First-principles data

rev-vdW-DF2 run on cubic FeMn (Pm-3m, cubic) finished: E_form = 0.1 eV per atom
PET-OMAD-S (machine-learned potential) run on hexagonal BaS (P6₃/mmc, hexagonal), wurtzite-type initial configuration finished: E_form = -2.0 eV per atom [lab value: BaS (Fm-3m): formation enthalpy = -460 kJ/mol (298 K)]
revPBE run on rhombohedral LuO₃Sc (R-3c, rhombohedral) (remark: doubtful: it includes the strain energy of another functional's geometry) finished: E_form = -3.3 eV per atom
PBEsol run on orthorhombic O₈SiZr₃ (Cmmm, orthorhombic) finished: E_form = -3.2 eV per atom
LDA run on tetragonal IrNi₂ (I4/mcm, tetragonal) (remark: doubtful: it includes the strain energy of another functional's geometry) finished: E_form = 0.5 eV per atom
PBE run on cubic PtSTe (F-43m, cubic) finished: E_form = -0.4 eV per atom
MACE-MPA-0 (machine-learned potential) run on monoclinic ordered HfS₀.₂₅Se₁.₂₅Te₀.₅ (Pm, monoclinic) (remark: doubtful: it includes the strain energy of another functional's geometry) finished: E_form = -1.1 eV per atom
PBE run on ZrTiSi2 (Pmmn) finished: E_form = -0.6 eV per atom
MACE-MPA-0 (machine-learned potential) run on tetragonal CdSe₂Sn (P4mm, tetragonal) (remark: doubtful: it includes the strain energy of another functional's geometry) finished: E_form = -0.3 eV per atom
TPSS run on Sn2Ge5C (P3m1) (remark: doubtful: it includes the strain energy of another functional's geometry) finished: E_form = 0.5 eV per atom
MACE-MPA-0 (machine-learned potential) run on rhombohedral AlTi (R-3m, rhombohedral) finished: E_form = -0.2 eV per atom [lab value: AlTi (γ, P4/mmm): formation enthalpy = -75.32 kJ/mol, or -0.3903 eV/atom (300 K)]
SCAN run on orthorhombic CSe₆Sn₂ (C222, orthorhombic) (remark: doubtful: it includes the strain energy of another functional's geometry) finished: E_form = 0.3 eV per atom
MACE-MPA-0 (machine-learned potential) run on tetragonal O₄Sn₃Zn (P4mm, tetragonal) (remark: doubtful: it includes the strain energy of another functional's geometry) finished: E_form = -1.3 eV per atom
r2SCAN run on orthorhombic MnO₄Ru (Cmmm, orthorhombic) (remark: doubtful: it includes the strain energy of another functional's geometry) finished: E_form = -1.5 eV per atom
LDA run on orthorhombic HISe₂Y₂ (Pmm2, orthorhombic) (remark: doubtful: it includes the strain energy of another functional's geometry) finished: E_form = -1.7 eV per atom
PET-MAD-S 1.6 (machine-learned potential) run on trigonal C₂GePb (P3m1, trigonal) finished: E_form = 1.1 eV per atom